Ta3WCo6 in P1 / EAM (force field) (remark: doubtful: it relaxed to a cell whose proportions differ from the given one's by over 8%) / transverse speed of sound in a polycrystal: 2.268 km/s / elastic Debye temperature: 320.2 K
RuPdGa2 in P4/mmm, (110) facet, t_film = 10.8 Å / LDA / theoretical band gap: 0.00 eV
SrAu2AgZn2 in P-3m1, (10-10) surface, 15.4 Å film / optB88-vdW / work function: 3.97 eV
Zr3PbO8 in I-42m, Vac(Zr)⁰ (4-fold site), 24 atoms per supercell, pure elements as reference / SCAN+rVV10 (remark: doubtful: it includes the strain energy of another functional's geometry) / defect formation energy: 16.78 eV